We ran AM05 on Mg₄S₂SeTe (No. 12) (remark: doubtful) and found that its orientationally averaged effective hole mass (harmonic average) is 0.338 m_e.
We ran PET-OMat-S (machine-learned potential) on Na2ZnSnSTe3 (Cm) and found that its V/N is 34 Å³/atom.